PBE0-D3(BJ) on r2SCAN+rVV10 geometries predicts that the reaction Al-N + H2O → Al-OH + H-N of one molecule with one Al-N bond in a-Al₃O₃N (r(Al–N) = 1.87 Å, one bond selected for low E_TS, attacked Al CN = 3 (O) + 1 (N), leaving N CN = 4 (Al), θ(Al–N–Al) = 87°/116°/129° to this bond) (remark: a learned potential made the glass) has a calculated HOMO–LUMO gap at Γ of the initial molecule-free cell of 5.61 eV and a calculated zone-center band gap of the supercell with the intact molecule next to the reaction site of 5.54 eV.
r2SCAN+rVV10 gives TiI₄ adsorbed on the bare (111) facet of Ir (0.98 intact molecules per nm²) (remark: this method missed its lab check; partly dissociated, with a bond stretched by over 18%; at best metastable, as a reacted form is lower in r2SCAN+rVV10) a ΔE_ads (negative means binding) of -4.52 eV.
ωB97M-V//r2SCAN+rVV10 gives Ge2H6 adsorbed on amorphous Al2O3 with 7.2 OH per nm² (1.11 nm² cell) (remark: not checked against measurements; includes a surface proton's move; one patch of a glass that a learned potential made; the slab has a lower form) an energy of molecular adsorption, with negative values meaning bound of -0.71 eV.
DFT (r2SCAN) predicts that cubic Cu (space group Fm3̄m, cubic) (uniaxial strain ⊥ (111), zero transverse strain) (remark: past the first instability in r2SCAN) has a ρv² of the slowest elastic wave at 15.8% elongation of -2.1 GPa and a ρv² of the slowest elastic wave at 16.5% elongation of -3.0 GPa.
hybrid DFT (HSE06) predicts that a vacancy on the Hf sublattice in hafnon (HfSiO₄) (M_tot = 1 μ_B at q = +1, M_tot = 0 μ_B at q = 0) (remark: the carrier changes its orbital on the way; from an extrapolated curve; such barriers missed their lab check, and real ones can be far lower) has an E_b,p (classical, CC diagram, q = 0 before capture) of 0.02 eV.
r2SCAN+rVV10 gives a 4-atom rhodium nucleus on the surface of monolayer MoSe₂ (unreacted adsorbed state) (remark: this method missed its lab check; the flat form isn't level) an energy of the heaped or upright form less the flat-lying form of -0.78 eV.
HSE06-D3(BJ)//r2SCAN+rVV10 with a CCSD(T) cluster correction gives the etch step (*Si)(*SiH)SiF2 + HF(g) + H2O(g) → (*Si)SiF3 + *SiH2 + H2O(g) (HF breaking the Si-Si chain bond, with H2O as the proton's relay; once the site has reacted with 1 HF) on (110) surface of silicon with every outermost atom terminated by a single hydrogen atom (1.25 nm² surface cell) (remark: r2SCAN+rVV10 missed its lab check on barriers; a lower path may exist) a forward barrier from the adsorbed state of 1.68 eV, a barrier height relative to the separated reactants of 1.00 eV and a backward barrier from the surface-bound products of 1.85 eV.
r2SCAN-D4//ωB97X-D3(BJ) gives the gas-phase dissociative ionization e⁻ + Ru(CO)4(SMe2) → Ru(CO)4 + Me2S⁺ + 2 e⁻ (remark: not checked against measurements) a thermodynamic threshold (T = 0 K) of 9.56 eV.
scalar-relativistic r2SCAN predicts that the Na–Br pair (neutral atoms, isolated) (lowest unrestricted SCF solution located) has a ⟨S²⟩ at 1.1 Å of 0.00, a ⟨S²⟩ at 1.2 Å of 0.00, a ⟨S²⟩ at 1.3 Å of 0.00, a ⟨S²⟩ at 1.4 Å of 0.00, a ⟨S²⟩ at 1.5 Å of 0.00 and a ⟨S²⟩ at 1.6 Å of 0.00.
r2SCAN+rVV10 predicts that SiBr4 adsorbed on hydroxylated monoclinic ZrO2(-111), with 4.5 bridging OH per nm² (coverage 0.75 per nm², intact) (remark: partly dissociated, with a bond stretched by over 18%; a bond of the surface opens) has a sum of the net atomic Bader charges over the adsorbate of 0.15 e and a vacuum energy level shift on adsorption of 1.14 eV.
DFT-PBEsol predicts that (La, Li) co-doped anatase TiO₂ (1 La_Ti + 1 Li_i in 8 f.u.) (lowest in energy of the arrangements tried, cell shape and volume relaxed, space group P1, parent anatase cell axes with a ≤ b) (remark: not checked against measurements; the cell is polar, so this may be a frozen ferroelectric's response; includes local shifts around the defects) has a formal-charge ionic polarization of 12.2 μC/cm².
DFT-PBEsol predicts that a rutile TiO₂ supercell (16 formula units) containing 1 interstitial H plus 1 Y substituting for Ti (energetically most favorable arrangement found, stress-free (P1), referred to the ideal rutile cell with a ≤ b) (remark: the same calculation in r2SCAN+rVV10 missed its lab check; the rutile cell can't hold a distortion that may lower it; the cell is polar, so this may be a frozen ferroelectric's response; undoped rutile TiO2 comes out much too soft) has a polar soft-mode frequency ω_SM along a of 42 cm⁻¹, a soft-mode frequency (E ∥ b) of 48 cm⁻¹, a soft-mode wavenumber along c of 63 cm⁻¹, a fraction of the a-axis ionic permittivity due to the soft mode of 0.26, a soft-mode dielectric strength normalised to the sum over all polar phonons (E ∥ b) of 0.39 and a c-axis soft-mode contribution normalized to the c-axis ionic dielectric constant of 0.33.
PBE0-D3(BJ) predicts that the gas-phase reaction GaF3(thf) → GaF3 + THF (thf: tetrahydrofuran) has a length of the Ga-O bond to the dissociating ligand before dissociation of 1.978 Å, a total Wiberg-Mayer bond order to the leaving ligand of 0.39, a relaxed force constant of the cleaved bond, before cleavage of 135 N/m, a net charge on the dissociating ligand in the undissociated reactant from Bader analysis of 0.12 e and a vertical bond dissociation energy, electronic energy only of 169 kJ/mol.
rev-vdW-DF2 predicts that CH₂CH on Si-terminated hexagonal MoSi₂(101̄1) (remark: this method missed its lab check) has a formation energy relative to CH₄(g) and H₂(g) of 1.48 eV.
B2GP-PLYP-D3(BJ)//ωB97X-D3(BJ) predicts that gaseous CH3I (name: iodomethane) (remark: not checked against measurements) has an AEA to a weakly bound anionic complex of fragments of 0.74 eV and a VDE (fragmented anion, loosely held together) of 3.02 eV.
hybrid DFT (HSE06) predicts that C on the S sublattice in 2D Janus MoSSe (2H, free-standing monolayer) (remark: such sites, shapes and spins missed their lab check) has a total spin magnetisation (q = +1) of 1 μB, a minimum C–Mo distance for defect charge +1 of 1.98 Å, a Bader charge of the C atom in charge state +1 of -0.91 e, a total spin magnetisation (q = 0) of 0.0 μB, a minimum C–Mo distance for defect charge 0 of 2.01 Å and a Bader charge of the C atom in charge state 0 of -0.90 e.
DFT (r2SCAN) predicts that an O atom (bonded to 1 In, 1 Ga and 1 Zn; 3.51 Å from the defect) at an O vacancy (charge +2; the missing O was bonded to 2 In and 1 Ga; nearest metals In at 2.3 Å, In at 2.5 Å, Ga at 3.0 Å, In at 3.2 Å and Ga at 3.4 Å) in amorphous InGaZnO₄ (remark: such values missed their lab check; a learned potential made the glass) has a C_Q(¹⁷O) of 5.04 MHz and an asymmetry parameter η of the electric field gradient tensor of 0.63.
RPBE//rev-vdW-DF2 gives AlCp adsorbed on Al-terminated Al3Ti(110) (remark: the same calculation in rev-vdW-DF2 missed its lab check) a formation energy (against AlCp(g)) of -1.30 eV and a formation energy E_f with respect to solid aluminum and gaseous CH₄ and H₂ of 5.92 eV.
DFT (r2SCAN) predicts that orthorhombic NiSi (space group Pnma, orthorhombic) (MnP-type, b < a < c, (101)[010] shear, all other stress components relaxed) has a lowest q = 0 optic-mode frequency at shear strain γ = 10.5% (negative for an unstable mode) of 4.30 THz.
rev-vdW-DF2 gives the reaction SiCl2CH3* → CH3* + SiCl2* on Ni(111) (remark: not checked against measurements) a reaction energy with each species adsorbed separately of 0.13 eV.
HSE06//r2SCAN+rVV10 gives the originally bare (010) face of alpha-MoO₃ with 7.0 oxygen atoms removed per square nanometer and 2 F put in place of each (1.29 nm² surface cell) (remark: a rebuilt layer, which a real surface needn't reach; the slab may be too thin) a valence band edge of the top half of the slab, referenced to the vacuum level of -8.96 eV and a LUMO level of the upper half of the slab relative to vacuum of -5.50 eV.
B3LYP-D4/C-PCM gives the reaction in water in which HF, acting with H₃PO₄, cleaves the Si–O bond of a Si(OSiH₃)₃-OH cluster used to model SiO₂ (explicit solvation by 3 extra waters, 1 molar etchant in preassociated form, associative channel) (remark: this method missed its lab check) a Gibbs free energy rise ΔG (25 °C, between the two barrier-defining points of ωB97M-V) of 58.0 kJ/mol.
hybrid DFT (HSE06) predicts that Cd incorporated on the La sublattice in hexagonal La₂O₃ (remark: a further charge may be stable; not checked against measurements) has a lowest stable net charge of -3 e.
harmonic transition-state theory on RPBE//rev-vdW-DF2 gives the reaction SiI2OC(CH3)(CHC(CH3)(O))* → SiIOC(CH3)(CHC(CH3)(O))* + I* on Ru/Si-terminated CsCl-type RuSi(110) a log10 of the forward rate constant in s⁻¹ at 200 °C of 7.8, a log10 of the forward rate constant in s⁻¹ at 300 °C of 8.4, a log10 of the forward rate constant in s⁻¹ at 400 °C of 8.9 and a log₁₀(k_−1/s⁻¹), reverse step, per site with θ = 1 for each reacting adsorbate, T = 300 °C of 6.9.